First-principles data

At the HSE06 on r2SCAN geometries level, an O atom (bonded to 1 In, 1 Ga and 1 Zn; 2.73 Å from the defect) at an O vacancy (charge +2; the missing O was bonded to 1 In, 1 Ga and 2 Zn; nearest metals Zn at 1.8 Å, Zn at 1.8 Å, Ga at 2.7 Å, In at 3.0 Å and Zn at 3.0 Å) in amorphous InGaZnO4 (cooled at 3 K/ps) (remark: such values missed their lab check; a learned potential made the glass; includes a lasting rearrangement of the glass; the sign means little, as η is near 1) shows a C_Q(¹⁷O) of -4.93 MHz.